First-principles data

chalcopyrite ZnGeSb2 by r2SCAN-L (remark: doubtful: the gap is so narrow that the bands may be crossed or inverted) -> computed direct band gap 0.038 eV
C4F12P2 (P-1) by DD-PBE0 -> computed direct band gap 7.718 eV
tin sulfide (SnS2) (R-3m), uniaxial strain ∥ [1-100]: +4.5% by PBEsol0 -> computed direct band gap 2.972 eV; vs expt.: unstrained SnS2 (CdI2 type (C6), P-3m1): smallest direct gap = 2.88 eV (direct transition, optical absorption)
CaGe2Br6 (R-3m) by PBE0 -> computed direct band gap 3.824 eV
Ti-Ru-Co-Ga compound TiRuCoGa (F-43m), at 8 gigapascals by DFT-HSE06 (remark: doubtful) -> computed direct band gap 0.454 eV
SnGe7Si4 (P1) by r2SCAN+rVV10 -> computed direct band gap 0.593 eV
silver indium telluride (AgInTe2) (I-42m), (110) in-plane biaxial strain of -1% by vdW-DF-cx -> computed direct band gap 0.960 eV; vs expt.: unstrained AgInTe2 (I-42d): smallest direct gap = 1.12 eV (300 K, absorption)
KGaPH (P3m1) by DD-RSH-CAM -> computed direct band gap 3.101 eV